Computed values

Q: What does r2SCAN on HSE06 geometries give for a vacant zinc site (Va_Zn) in wurtzite ZnO (#186) (charge state -1, total spin 1/2, point group approx. Cs)?
A: The total oxygen spin population is 0.91 electrons and the total zinc spin population is 0.09 electrons.

Task: estimate the r2SCAN on HSE06 geometries result for Si on Zr's site in monoclinic ZrO2 (P21/c) (charge +1, spin 1/2, about C1 symmetry).
Answer: total oxygen spin population 1.03 electrons, total silicon spin population 0.00 electrons and total zirconium spin population -0.03 electrons

Q: What does DD-PBE0 on HSE06 geometries give for a vacancy of Ti in tetragonal SrTiO3 (I4/mcm) (charge -3, spin 1/2, about C1 symmetry) (remark: this charge is never the stable one; some of the distortion may be the host's own)?
A: The total oxygen spin population is 1.05 electrons, the total strontium spin population is -0.01 electrons and the total titanium spin population is -0.04 electrons.

Task: estimate the PBEsol on HSE06 geometries result for a scandium atom occupying a silicon lattice site (Sc_Si) in quartz (SiO₂) (#154) (Q = +1, S = 1, ~C1) (remark: a lower, rearranged state exists).
Answer: total oxygen spin population 2.02 electrons, total scandium spin population -0.01 electrons and total silicon spin population 0.00 electrons

Task: estimate the r2SCAN on HSE06 geometries result for the oxygen–zinc complex (Oᵢ–Zn_Si) in Si-I (charge state -1, total spin 1/2, point group approx. Cs).
Answer: total oxygen spin population 0.04 electrons, total silicon spin population 0.82 electrons and total zinc spin population 0.14 electrons

Q: What does DD-PBE0 on HSE06 geometries give for a titanium–oxygen divacancy (Va_Ti–Va_O) in rutile TiO₂ (#136) (spin-1/2 center with charge -1 and roughly C1 symmetry) (remark: this charge is never the stable one)?
A: The total oxygen spin population is 1.07 electrons and the total titanium spin population is -0.07 electrons.

Q: What does HSE06 give for a vacancy of O in rutile SnO2 (P42/mnm) (charge +1, spin 1/2, about C2v symmetry)?
A: The total oxygen spin population is 0.48 electrons and the total tin spin population is 0.52 electrons.

Q: What does PBEsol on HSE06 geometries give for an oxygen divacancy (Va_O–Va_O) in cubic Y₂O₃ (#206) (spin-1/2 center with charge +1 and roughly C2 symmetry)?
A: The total oxygen spin population is 0.18 electrons and the total yttrium spin population is 0.82 electrons.